First-principles data

crystal; symmetry; case; theory; computed smallest direct gap [eV]
germanium dioxide; -; (001) film, roughly 7 Å in thickness, outermost Ge sites occupied by Ti; SCAN; 2.054
orthorhombic BiI₂SbSe₂; Pmc2₁, No. 26; -; HSE06@PBE; 2.079